Au3CuS2 (I41/amd) was studied in PET-MAD-S 1.6 (machine-learned potential), where its formation energy from the elements equals -0.1 eV per atom.
Y$_{5}$Si$_{3}$ (P6$_{3}$/mcm) was studied in SevenNet-0 (machine-learned potential), where its formation energy from the elements equals -0.7 eV per atom.
Within LDA, Ba2Mg6Si2Ge (Cm) (remark: doubtful: it includes the strain energy of another functional's geometry) is found to have a formation energy from the elements of -0.3 eV per atom.
Ag3PS4 (P-43m) was studied in PBEsol, where its formation energy from the elements equals -0.1 eV per atom.
Within PBEsol, Sr$_{6}$SnO$_{8}$ (Fm$\bar{3}$m) is found to have a formation energy from the elements of -2.7 eV per atom.
Within r2SCAN-L, InB$_{3}$N$_{3}$P (Imm2) (remark: doubtful: it includes the strain energy of another functional's geometry) is found to have a formation energy from the elements of -0.3 eV per atom.
B7N2P2As3 (Cm) was studied in PBEsol, where its formation energy from the elements equals -0.1 eV per atom.
NbTi$_{2}$SnS$_{8}$ (P3m1) was studied in r2SCAN+rVV10, where its formation energy from the elements equals -1.2 eV per atom.
ScTiMn$_{4}$ (P4/mmm) was studied in SOGGA, where its formation energy from the elements equals -0.1 eV per atom.
Within r2SCAN+SOC, SrAgAl (P-62m) is found to have a formation energy from the elements of -0.3 eV per atom.
ordered In$_{0.25}$Ga$_{0.75}$Sb$_{0.75}$As$_{0.25}$ (R3m) was studied in vdW-DF2, where its formation energy from the elements equals -0.2 eV per atom.
Ca7In3O2 (Cmmm) was studied in PBEsol, where its formation energy from the elements equals -1.3 eV per atom.
NiPdAu$_{2}$In (P3m1) was studied in r2SCAN (remark: doubtful: it includes the strain energy of another functional's geometry), where its formation energy from the elements equals -0.1 eV per atom.
Within SG4, ZrNb$_{2}$Al$_{4}$ (I4/mmm) is found to have a formation energy from the elements of -0.4 eV per atom.
Within r2SCAN+D3(BJ), InGaZnO4 (R3m) is found to have a formation energy from the elements of -1.9 eV per atom.
Within LDA, Ag$_{2}$CdSTe (P3m1) (remark: doubtful: it includes the strain energy of another functional's geometry) is found to have a formation energy from the elements of -0.1 eV per atom.
Ce2N2Cl5 (Cmmm) was studied in GAM (remark: doubtful: it includes the strain energy of another functional's geometry), where its formation energy from the elements equals -0.7 eV per atom.
Within MACE-MPA-0 (machine-learned potential), Ca$_{2}$Fe$_{2}$Ge$_{2}$N (C2/m) is found to have a formation energy from the elements of -0.6 eV per atom.
LaScOSe$_{2}$ (P4/nmm) was studied in MACE-MPA-0 (machine-learned potential), where its formation energy from the elements equals -2.4 eV per atom.
Within PET-OMAD-S (machine-learned potential), TiSe$_{2}$ (P6$_{3}$/mmc) (remark: doubtful: it includes the strain energy of another functional's geometry) is found to have a formation energy from the elements of -1.0 eV per atom.
Within optB88-vdW, BaYZn$_{2}$Ga$_{2}$ (P$\bar{3}$m1) (remark: doubtful: it includes the strain energy of another functional's geometry) is found to have a formation energy from the elements of -0.5 eV per atom.
NaScTe$_{2}$ (P6$_{3}$/mmc) was studied in PBEsol, where its formation energy from the elements equals -1.2 eV per atom.
VNi (Pm$\bar{3}$m) was studied in r2SCAN, where its formation energy from the elements equals -0.1 eV per atom.
Within PBEsol, MnNi$_{6}$Ga (P$\bar{6}$m2) is found to have a formation energy from the elements of -0.2 eV per atom.
Au$_{9}$Zn$_{2}$ (C2/m) was studied in vdW-DF-cx (remark: doubtful: it includes the strain energy of another functional's geometry), where its formation energy from the elements equals -0.1 eV per atom.
CaGd$_{3}$Se$_{4}$ (Cmmm) was studied in PBEsol (remark: not the ground state), where its formation energy from the elements equals -1.9 eV per atom.
In$_{6}$AlAs$_{2}$P$_{5}$ (Cm) was studied in PBEsol, where its formation energy from the elements equals -0.3 eV per atom.
Within r2SCAN+rVV10, PdAuSn6 (R-3) (remark: doubtful: it includes the strain energy of another functional's geometry) is found to have a formation energy from the elements of -0.1 eV per atom.
ordered Ga$_{0.25}$Sc$_{0.25}$Al$_{0.5}$N (I$\bar{4}$m2) was studied in PBEsol, where its formation energy from the elements equals -1.2 eV per atom.
ordered Al$_{2.5}$Ga$_{0.5}$P$_{0.5}$Sb$_{1.5}$Bi (Cm) was studied in SG4, where its formation energy from the elements equals 0.0 eV per atom.
pyrite-type MgSe$_{2}$ (Pa$\bar{3}$) was studied in rev-vdW-DF2, where its formation energy from the elements equals -0.9 eV per atom.
ordered MnS$_{0.5}$Se$_{0.5}$ (I4$_{1}$/amd) was studied in r2SCAN (remark: not the ground state), where its formation energy from the elements equals -0.9 eV per atom.